DFT results

| formula | space group | theory | result |
|---|---|---|---|
| BaSr<sub>2</sub>CuF<sub>8</sub> | P-1 | r2SCAN+U | mean net atomic charge of Ba from Bader analysis 1.71 e; mean net atomic charge of Sr from Bader analysis 1.72 e; mean net atomic charge of Cu from Bader analysis 1.40 e; mean net atomic charge of F from Bader analysis -0.82 e |
| CaAl<sub>2</sub>C<sub>2</sub> | P-3m1 | r2SCAN shifted to the HSE06 gap | long-wavelength refractive index 2.72; optical permittivity ε<sub>opt</sub> 7.39; real part of the complex refractive index at 589 nm 2.96; Δn (long-wavelength limit) 0.159; birefringence at 589 nm 0.212; direct-transition absorption onset at α = 1 × 10⁴ cm⁻¹ 2.77 eV |